{"formula": "In0.125Al0.5625Ga0.3125N/GaN heterojunction, coherently strained to (0001)-oriented GaN", "xc": "HSE06 with spin–orbit coupling", "electron barrier from the first layer into the second [eV]": -0.241, "calculated first layer's gap [eV]": 3.778, "calculated second layer's gap [eV]": 3.223}
{"formula": "crystalline W3ZrN4 on amorphous Al2O3 with 7 O/nm² between them", "xc": "r2SCAN meta-GGA", "remark": "a learned potential made the glass; this method failed its lab check", "effective work function [eV]": 5.594}
{"formula": "YSn3 on AlAs(001)", "xc": "r²SCAN with HSE06 band edges", "remark": "this method failed its lab check", "electron barrier [eV]": 0.66, "hole barrier [eV]": 1.34}
{"formula": "F-43m CuI(110) grown on F-43m InAs(110), lattice match 2", "xc": "r²SCAN+rVV10", "remark": "this method missed its lab check", "valence offset (film less substrate) [eV]": 0.53, "conduction offset (film less substrate) [eV]": 2.04}
{"formula": "Fm-3m Co(100) on R-3m Sr3P2O8(01-15)", "xc": "r²SCAN+rVV10", "remark": "this method failed a lab check: work of separation", "work of separation [J/m²]": 1.03}
{"formula": "I-42d MgSiAs2(001) grown on P-4m2 AlGaAs2(001) [zincblende (100)], lattice match 3", "xc": "r²SCAN+rVV10 with HSE06 band edges", "remark": "not checked against measurements", "valence offset (film less substrate) [eV]": -0.10, "conduction offset (film less substrate) [eV]": -0.09}
{"formula": "Pm-3m YZn(110) deposited on I4/mmm NbGa3(112)", "xc": "r²SCAN+rVV10", "work of separation [J/m²]": 2.71, "shortest distance across [Å]": 2.52, "contact potential [eV]": -0.57}
{"formula": "WSSe/MoTe2 vdW heterojunction", "xc": "r²SCAN+rVV10", "binding energy [meV/Å²]": 17.40, "spacing [Å]": 3.747, "interface dipole [eV]": -0.015}
{"formula": "R-3c Ga2O3(0001) on F-43m AlSb(111)B", "xc": "r²SCAN+rVV10", "work of separation [J/m²]": 1.88, "shortest distance across [Å]": 1.77, "interface dipole [eV]": -0.51}
{"formula": "PtSSe on WSeTe", "xc": "r²SCAN+rVV10 with HSE06 band edges", "electron barrier from the lower sheet into the upper [eV]": -0.621}
{"formula": "Cmcm Pd3S(001) on I4/mmm Sr3Ti2O7(001)", "xc": "r²SCAN+rVV10", "remark": "this method failed a lab check: work of separation", "work of separation [J/m²]": 1.14}
{"formula": "Ba0.5Sr0.5HfO3/BaTiO3 on PrScO3(001)", "xc": "a dielectric-dependent hybrid with spin–orbit coupling", "hole barrier from the first layer into the second [eV]": -0.780, "calculated first layer's gap [eV]": 6.011, "calculated second layer's gap [eV]": 3.127}
{"formula": "I4/mcm W5Si3(110) deposited on P63/mmc BN(0001)", "xc": "r²SCAN+rVV10", "remark": "this method failed a lab check: work of separation", "work of separation [J/m²]": 0.43}
{"formula": "Cmc21 Al4CO4(110) grown on Pnma YAlO3(110)", "xc": "r²SCAN+rVV10 with HSE06 band edges", "valence offset (film less substrate) [eV]": 0.26, "conduction offset (film less substrate) [eV]": -1.89}
{"formula": "Fm-3m LaMg3(111)/P-3m1 La2O2Se(0001) interface", "xc": "r²SCAN+rVV10 with HSE06 band edges", "remark": "this method failed a lab check: a barrier's change between two metals on one substrate", "electron barrier [eV]": 0.53, "hole barrier [eV]": 2.73}
{"formula": "P-3m1 CaMg2N2(0001) grown on P63mc InN(0001)A", "xc": "r²SCAN+rVV10 with HSE06 band edges", "valence offset (film less substrate) [eV]": 0.43, "conduction offset (film less substrate) [eV]": 3.05}
{"formula": "R32 Ni3S2(10-11) on R-3c LaCuO3(01-12)", "xc": "r²SCAN+rVV10", "work of separation [J/m²]": 2.09, "shortest distance across [Å]": 1.84, "contact potential [eV]": -1.59}
{"formula": "ScZn/GaAs(110) interface", "xc": "r2SCAN meta-GGA", "interface energy [J/m²]": -0.70}
{"formula": "Fm-3m SrTe(100) grown on I-42d ZnSiAs2(110)", "xc": "r²SCAN+rVV10 with HSE06 band edges", "valence offset (film less substrate) [eV]": -0.62, "conduction offset (film less substrate) [eV]": -0.12}
{"formula": "Fd-3m LuIr2(100) on C2221 Y3TaO7(010)", "xc": "r²SCAN+rVV10 with HSE06 band edges", "remark": "this method failed a lab check: a barrier's change between two metals on one substrate", "electron barrier [eV]": 0.62, "hole barrier [eV]": 4.44}
{"formula": "Ca/BeTe(001) interface", "xc": "r²SCAN with HSE06 band edges", "remark": "this method failed a lab check: a barrier's change between two contacts on one III–V crystal; this method failed a lab check: a barrier's change between two nitrides or other such compounds on Si or Ge", "electron barrier [eV]": 0.86, "hole barrier [eV]": 1.54}
{"formula": "C2/c BeP2(11-1) on Fm-3m SrTe(100)", "xc": "r²SCAN+rVV10 with HSE06 band edges", "valence offset (film less substrate) [eV]": 0.39, "conduction offset (film less substrate) [eV]": -0.26}
{"formula": "In0.375Al0.625As0.8125Sb0.1875/AlxGa1−xSb (x = 0.5625) heterojunction, coherently strained to (001)-oriented InAs0.6875P0.3125", "xc": "HSE06 with spin–orbit coupling", "electron barrier from the first layer into the second [eV]": 0.490, "hole barrier from the first layer into the second [eV]": -0.533, "calculated first layer's gap [eV]": 1.202, "calculated second layer's gap [eV]": 1.158}
{"formula": "NiSi on Si(110), with segregated Ca", "xc": "r²SCAN with HSE06 band edges", "remark": "this method failed its lab check", "electron barrier [eV]": 0.36, "hole barrier [eV]": 0.75}